Computed values

crystal & space group & method & average plasma frequency ω$_p$ [eV] \\
\hline
CaPtSi & P21/c & r²SCAN, from the Fermi surface & 2.63 \\
Lu1 Pt2 Si1 & #62 & r²SCAN, from the Fermi surface & 3.14 \\
Mg3Zn & P63/mmc & r²SCAN, from the Fermi surface & 6.28 \\